Σ = 13 (431)[-111] symmetrical tilt grain boundary decorated with nitrogen in face-centred cubic Cu, boundary loaded with 1.02 solute atoms per nm² by r2SCAN (remark: this method missed its lab check) → most negative segregation energy among the sites, from the most stable site in bulk Cu (negative = attractive) -0.76 eV